Computed values

1. bixbyite In2O3 (Ia-3), interstitial O, charge +1, spin 1/2, about C1 symmetry, nucleus: In with 5 O at 2.07 to 2.20 Å, 2.92 Å from the atom with the most spin: HSE (remark: the isotropic part lacks core polarization) principal ¹¹⁵In hyperfine value (smallest in size) -0.61 MHz, principal ¹¹⁵In hyperfine value (middle in size) -5.57 MHz, principal ¹¹⁵In hyperfine value (largest in size) -6.07 MHz